| compound | space group | system | theory | remark | result |
|---|---|---|---|---|---|
| C4Si | #166 | neutral V(Si) center, 70-atom cell, C-rich | GGA-PBEsol | - | formation energy 5.5 eV |
| Zn3SSeTe (11-20) | #156 | 8.2 Å film | GGA-PBE | - | calculated smallest direct gap 1.776 eV |
| TiSiGe (0 0 1) | #13 | 6.0 Å film | r²SCAN | - | density of states within about 0.2 eV of the Fermi level 0.605 states/eV per atom |
| Bi2Sb2SeTe5 | Pm | - | PET-OMat-S+D3(BJ) (machine-learned potential) | without LO-TO splitting | highest zone-center phonon frequency 165 cm-1 |
| Cd3S2Se | #156 | neutral V(S) center (site 4 of 4), 36-atom cell, from the pure elements | SevenNet-0+D3(BJ) (machine-learned potential) | - | formation energy 2.9 eV |
| beta-Si3N4 | #176 | C(N) center (site 2 of 2), 1 in 16 | LDA | doubtful: it includes the strain energy of another functional's geometry | substitution energy 4.7 eV |
| PtCuAl4 | Cmme | - | GGA-PBE | - | lattice constant a 5.220 Å; lattice constant b 8.529 Å; lattice constant c 8.540 Å |
| GaBi | #129 | Cd(Ga) center, 12.5% Cd | GGA-PBE | - | lattice constant a 4.751 Å; lattice constant c 4.861 Å; mean distance from the doped site to its 8 nearest neighbours 3.226 Å; change in volume per atom -0.508 % |